## orthorhombic LiSr2NF2 (Immm)
HSE06 results
computed Eg: 2.01 eV

## rhombohedral CsICl2 (R-3m)
r²SCAN+rVV10 results
computed Kane energy EP of the lowest direct interband transition: 0.02 eV